DFT results

At the HSE06 on r2SCAN geometries level, a Ga atom (bonded to 4 O; 3.70 Å from the defect) at interstitial H (charge -1; as H on metal; nearest metals Zn at 1.6 Å, Zn at 1.7 Å, Zn at 2.5 Å, Zn at 2.9 Å and Zn at 3.1 Å) in low-density a-InGaZnO4 model with ρ = 5.53 g·cm⁻³ (remark: such values missed their lab check; a learned potential made the glass; usually not the lowest form at this charge; includes a lasting rearrangement of the glass; the sign means little, as η is near 1) shows a quadrupole coupling C_Q of ⁷¹Ga of 7.6 MHz.